Computed values

* Si0.5Ge0.5(100), with OH on each dimer's Si and H on its Ge, on alternate sides of the row, gain peak (mostly the symmetric C-H stretch of CH3 bonded to Si; the lower in wavenumber of 2 such) in the infrared difference spectrum (after less before, reacting groups only, field normal to the surface, 20 cm-1 line width) of the step O-H* + SiMe3(NMe2) → O-SiMe3* + HNMe2, 1.2 nm² cell: r²SCAN+rVV10 (remark: not checked against measurements; one random arrangement of the alloy; the product may have lower forms) height-matched single-line IR intensity gained per simulation cell 1.2 km/mol
* OH-covered monoclinic HfO2(-111) (2.3 terminal OH nm⁻², 2.3 bridging OH nm⁻²), gain peak (mostly the O-H stretch of hydrogen-bonded OH bonded to two Hf; the higher in wavenumber of 2 such) in the infrared difference spectrum (after less before, reacting groups only, field normal to the surface, 20 cm-1 line width) of the step O-H* + MoOCl4 → O-MoOCl3* + HCl, cell covering 1.3 square nanometres: r²SCAN+rVV10 (remark: not checked against measurements; other bonds also changed, which the equation doesn't show; the product may have lower forms) height-matched single-line IR intensity gained per simulation cell 15 km/mol
* Mo(110), with half a layer of O in threefold hollows (2×1), gain peak (mostly the C-H stretch of CH3 bonded to N; the lower in wavenumber of 2 such) in the infrared difference spectrum (after less before, reacting groups only, field normal to the surface, 20 cm-1 line width) of the step SiMe3(NMe2) → SiMe3* + NMe2*, 1.1 nm² cell: r²SCAN+rVV10 (remark: not checked against measurements; the product may have lower forms) height-matched single-line IR intensity gained per simulation cell 4.5 km/mol
* bare copper (100) substrate, gain peak (mostly the rock of CH3 bonded to N) in the infrared difference spectrum (after less before, reacting groups only, field normal to the surface, 20 cm-1 line width) of the step SiMe3(NMe2) → SiMe3* + NMe2*, cell covering 1.0 square nanometres: r²SCAN+rVV10 (remark: not checked against measurements; the product may have lower forms) height-matched single-line IR intensity gained per simulation cell 1.9 km/mol